Computed values

Compound & Symmetry & Case & Theory & Remark & Result & experiment \\
\hline
FeSc₂Si₂ & Immm, #71 & - & DFT-PBEsol & - & lowest optical phonon at the zone centre (negative if imaginary) 136.0 cm⁻¹ & - \\
NbTi2O6 & P-31m & - & TPSS & - & calculated band gap 0.00 eV & - \\
Sr₂CaTl₂As₄ & C2/m, #12 & - & DFT-r2SCAN & - & formation energy -0.81 eV per atom & - \\
Sr₂IrPt & R3m, #160 & - & PET-OMat-S (machine-learned potential) & without LO-TO splitting & highest zone-center phonon 163 cm⁻¹ & - \\
NaSrRhF6 & P312 & +2.4% biaxial strain in the (0001) plane & DFT-r2SCAN & - & volume 15.2 Å³ per atom & - \\
C6H8B2O4 & P-1 & +2.4% biaxial strain in the (010) plane, other dimensions held & r²SCAN+D4 & - & electron effective mass 1.79 electron masses & - \\
MnFe₂PdPt₂ & P4mm, #99 & - & HSEsol & not the ground state & density of states within about 0.2 eV of the Fermi level 0.342 states/eV per atom; spin polarisation near the Fermi level -48.36 %; largest spin moment on one atom 4.325 μB & - \\
calcium disulfide & C2/c, #15 & - & DFT-r2SCAN & - & volume 22.4 Å³ per atom & - \\
CsCl-type calcia & - & at 2 GPa & DFT-HSE06 & - & lattice constant a 2.898 Å; density 3.824 g/cm³; mean distance to the nearest neighbour 2.510 Å; shortest distance from Ca to its first shell of neighbours 2.510 Å; longest distance from Ca to its first shell of neighbours 2.510 Å; change in volume -1.631 % & CaO (Fm-3m) at ambient pressure: density = 3.32 g/cm³ (theoretical density) \\
MnVSe3 & P21/m & +2.25% biaxial strain in the (001) plane, other dimensions held & DFT (LDA) & - & density of states within about 0.2 eV of the Fermi level 0.781 states/eV per atom; largest spin moment on one atom 3.379 μB & - \\
W6PtRh & P4/mmm & -2% uniaxial strain along [001] & DFT-PBEsol & - & calculated band gap 0.00 eV & - \\
Be₄ZnTe₅ & I4̄m2, #119 & - & PET-OMat-S+D3(BJ) (machine-learned potential) & - & bulk modulus 58 GPa & - \\
Ba3Sc2HfO9 & P-3m1 & +1% biaxial strain in the (0001) plane, other dimensions held & DFT-r2SCAN & - & density of states within about 0.4 eV of the Fermi level 0.806 states/eV per atom; energy relative to the unstrained cell 2.479 meV/atom; mean in-plane stress, positive in tension 3.070 GPa & - \\
Co₆Sn₅Al & Cmmm, #65 & - & DFT-PBEsol & - & volume 14.3 Å³ per atom & - \\
B6PBi3Sb2 & P3m1 & +2.4% uniaxial strain along [1-100], other dimensions held & DFT-r2SCAN & - & mean distance to the nearest neighbour 2.240 Å; shortest distance from Sb to its first shell of neighbours 2.287 Å; longest distance from Sb to its first shell of neighbours 2.317 Å & - \\
BeCdSi₂As₄ & I4̄, #82 & - & MACE-MPA-0 (machine-learned potential) & without LO-TO splitting & highest zone-center phonon 439 cm⁻¹ & - \\
Ti4NbMo3Fe4 & P2/m & - & PET-MAD-S 1.6 (machine-learned potential) & - & volume 14.5 Å³ per atom & - \\
δ-NbNi₃ & - & -1% strain applied along the [100] axis & PET-OMAD-S (machine-learned potential) & - & energy relative to the unstrained cell 1.044 meV/atom; uniaxial stress, positive in tension -2.805 GPa & - \\
MnPd₃PtNi₃ & P4̄m2, #115 & - & PET-OMat-S (machine-learned potential) & - & lowest optical phonon at the zone centre (negative if imaginary) 98.49 cm⁻¹ & - \\
Sr₄PBr₅ & C2/m, #12 & - & DFT-PBEsol & - & formation energy -2.03 eV per atom & - \\
cesium hexafluoromanganate(IV) & P3̄m1, #164 & +1% (0001) biaxial strain & PET-OMat-S (machine-learned potential) & - & energy relative to the unstrained cell 0.479 meV/atom; mean in-plane stress, positive in tension 0.411 GPa & - \\
BaHSeI & P6₃mc, #186 & at the lattice parameters of BaHSI & DD-PBE0 & - & calculated smallest direct gap 5.147 eV & - \\
PtNi3S6 & R-3 & R-3 order with 50% unlike pairs & r²SCAN+rVV10 & - & volume 15.3 Å³ per atom & - \\
MgZn₄Se₄Te & Imm2, #44 & - & PET-MAD-S 1.6+D3(BJ) (machine-learned potential) & without LO-TO splitting & highest zone-center phonon 337 cm⁻¹ & - \\